Relaxed structures from a DFT study of the aqueous cleavage of the Si-O bond of Si(OH)F2-OSiH3 (a cluster model of SiO2) by acid hydrolysis with H3O⁺; no further explicit waters

They can include metastable forms and fragments. Learned potentials proposed many of the starting structures.

The reactants' complex (2 F, 7 H, 3 O and 2 Si atoms, charge +1, singlet), relaxed in B3LYP-D4 in a continuum of water:
14
pbc="F F F"
O -0.957 1.212 -0.777
Si -0.724 1.298 0.835
F -2.131 1.306 1.578
F -0.056 2.693 1.206
O 0.166 0.087 1.304
Si 1.14 -1.248 1.452
O 0.009 -0.481 -2.434
H -0.384 0.188 -1.755
H 1.614 -1.62 0.1
H 0.335 -2.337 2.044
H 2.274 -0.889 2.329
H 0.831 -0.864 -2.064
H -0.627 -1.214 -2.562
H -1.491 1.87 -1.256

The products' complex (2 F, 7 H, 3 O and 2 Si atoms, charge +1, singlet), relaxed in B3LYP-D4 in a continuum of water:
14
pbc="F F F"
O -0.787 1.342 0.637
Si 0.551 1.982 0.043
F 1.525 2.562 1.157
F 0.295 3.2 -0.946
O 0.149 -1.548 -0.749
Si -0.931 -2 0.559
O 1.245 0.74 -0.747
H -1.404 1.804 1.227
H -0.959 -3.469 0.467
H -0.236 -1.478 1.743
H -2.238 -1.379 0.299
H 0.631 -0.634 -0.796
H 0.087 -1.94 -1.643
H 2.073 0.817 -1.252

An intermediate (2 F, 7 H, 3 O and 2 Si atoms, charge +1, singlet), relaxed in B3LYP-D4 in a continuum of water:
14
pbc="F F F"
O -0.89 0.16 -0.793
Si 0.603 0.542 -0.306
F 1.885 -0.295 -0.767
F 0.888 1.764 0.686
O 0.333 -0.589 1.117
Si -1.062 -1.596 1.44
O 0.955 1.714 -1.726
H -1.272 0.517 -1.609
H -0.649 -2.295 2.67
H -2.209 -0.701 1.654
H -1.219 -2.506 0.296
H 1.064 -0.65 1.764
H 1.09 1.37 -2.63
H 0.483 2.565 -1.796
